We ran GW (G0W0@PBE) on zinc-blende BeS and found that its calculated VBM–CBM gap is 4.4 eV. When BeS (F-43m) is measured, the band gap is 5.5 eV.
When wurtzite AlN (P6_3mc, No. 186) (uniaxial strain ε = -2.25% along [11-20]) is calculated with GGA-PBEsol, the calculated VBM–CBM gap is 4.2 eV. Measurements on unstrained AlN (wurtzite, P63mc) find a band gap of 6.28 eV (300 K).
When AuAg2In (P-3m1) is calculated with DFT-LDA, the calculated VBM–CBM gap is 0.0 eV.
We ran r2SCAN meta-GGA on AgLi (P4/nmm, No. 129) ((4,4) superlattice) and found that its calculated VBM–CBM gap is 0.0 eV.